Simulation summary

[transition-state theory on r2SCAN+rVV10] TiN(100) (clean surface), reaction MoCl5 → MoCl4* + Cl* at a full inhibitor layer of pivalic acid (bound by tBuCOOH → C5H9O2* + ½ H2; 3.9 per nm²), 1.78 nm² cell, gas at 10 Pa (remark: not checked against measurements; an unconfirmed saddle; each molecule is taken to wait as the bound ion; the adsorbed precursor is ionized, so this holds only at about one per cell; the reference layer relaxed to a lower form; with estimated vibrations): Arrhenius activation energy of the reaction from the adsorbed state (400 °C) = 1.48 eV, log10 of the prefactor of the reaction from the adsorbed state in s⁻¹ (400 °C) = 10.8, log10 of the rate constant of the reaction from the adsorbed state in s⁻¹ (400 °C) = -0.3, log10 of the forward rate per site in s⁻¹, ignoring the reverse reaction (400 °C) = -2.0
[r2SCAN+rVV10] orthorhombic antipolar ZrO2 (space group No. 61, Pbca) containing yttrium on 12.5% and tantalum on 12.5% of its cation sites, stress-free, one quasi-random Zr24Y4Ta4O64 cell (remark: not checked against measurements): energy relative to the polar Pca21 phase = -12.3 meV per formula unit
[CCSD(T)-corrected RPA+rSE//r2SCAN+rVV10] H2O on a Si(100)-(2×1) slab whose dimer atoms each carry one H, coverage 0.85 per nm², intact (remark: not checked against measurements): adsorption energy (negative if bound) = -0.21 eV
[PBE0-D3(BJ)/SMD//B3LYP-D4] wet-chemical oxidation of the germanium–silicon bond in GeH3–SiH3 (SiGe cluster model) by aqueous peracetic acid, 3 further explicit waters, etchant at 1 mol/L, one-step oxidation (remark: this method missed its lab check): Gibbs energy of the reactant complex relative to the separated reactants (25 °C) = 23.5 kJ/mol, Gibbs energy of the transition state relative to the separated reactants (Ge-O forms, Si-O forms, Ge-Si breaks, O-O breaks and H transfer, 25 °C) = 100.3 kJ/mol, Gibbs energy of the product complex relative to the separated reactants (25 °C) = -389.9 kJ/mol
[harmonic transition-state theory on r2SCAN+rVV10//rev-vdW-DF2] the reaction NbI5* + SiH3* → NbI4* + SiH3I* on Si-terminated NbSi2(10-12) (remark: the same calculation in rev-vdW-DF2 missed its lab check on barriers; only an estimate, as no saddle converged): log10 of the forward rate constant in s⁻¹ (200 °C, per site at unit coverages) = 3.9, log10 of the forward rate constant in s⁻¹ (300 °C, per site at unit coverages) = 5.4, log10 of the forward rate constant in s⁻¹ (400 °C, per site at unit coverages) = 6.5
[rev-vdW-DF2//r2SCAN+rVV10] α-cristobalite SiO2(101) with 4.9 Si-H per nm², etch step (*O)3SiH + HF(g) → (*O)2SiHF + *OH (HF breaking the Si-O back bond), 1.63 nm² cell (remark: r2SCAN+rVV10 missed its lab check on barriers): activation barrier (from the adsorbed state) = 1.07 eV, transition-state energy (relative to the separated reactants) = 0.78 eV, reverse barrier = 0.63 eV
[ωB97M-V/C-PCM//B3LYP-D4] acid hydrolysis of the Ga–O bond in the Ga2O3 cluster model GaF2(H2O)-OGa(OH)2(H2O) by aqueous H3O⁺, 3 further explicit waters, etchant at 1 mol/L, hydrolysis (remark: this method missed its lab check; the metal has fewer neighbors than in many solids, so may react far more easily than its film; the metal may hold too few waters; ωB97M-V's barriers on metals are below measured ones; forms with a further bridge, which can be much lower, were left out): Gibbs energy barrier at 25 °C (largest rise from the reactants or any minimum reached first) = 46.0 kJ/mol, log10 of the Eyring rate per bond in s⁻¹ (25 °C, 1 mol/L of etchant) = 4.7
[r2SCAN on r2SCAN+rVV10 geometries] gaseous tetrakis(ethylmethylamido)zirconium (Zr(NEtMe)4), C atom (bonded to 2 H, N and C; one of 4 alike), isolated molecule: Bader charge of C (ground state) = 0.44 e, Bader charge of C (with the core hole, counting its charge) = -0.71 e
[HSE06 on r2SCAN+rVV10 geometries] a 5-layer stack of BN in Ab Ba Ac Ca Ac stacking, sites lettered from the bottom, anions in capitals (remark: not checked against measurements): calculated band gap = 5.47 eV
[transition-state theory on optB88-vdW//r2SCAN+rVV10] bare Ru(0001) surface, reaction HfCp(NMe2)3 → Hf(C5H5)(NMe2)2* + NMe2* (HfCp(NMe2)3 = (cyclopentadienyl)tris(dimethylamido)hafnium) at a full inhibitor layer of 3-hexyne (bound by hexyne → C6H9* + ½ H2; 3.2 per nm²), 1.57 nm² cell, gas at 10 Pa (remark: not checked against measurements; from a constrained structure, not a true saddle; the inhibitors move aside, over an unknown barrier; with estimated vibrations): log10 of the rate constant of the reaction from the adsorbed state in s⁻¹ (250 °C) = -26.8
[r2SCAN-D4//ωB97X-D3(BJ)] gaseous BMe3(NCMe), name: (acetonitrile)trimethylboron (remark: not checked against measurements): vertical ionization energy = 8.88 eV, adiabatic ionization energy = 7.85 eV, adiabatic electron affinity = 0.39 eV, anion vertical detachment energy = 1.65 eV
[RPBE//rev-vdW-DF2] SiCl* ⟶ Cl* + Si* dissociation on the Si-terminated (110) facet of Mo5Si3 (remark: the saddle is mainly another motion than the bond's breaking): activation barrier from the adsorbed reactant = 0.93 eV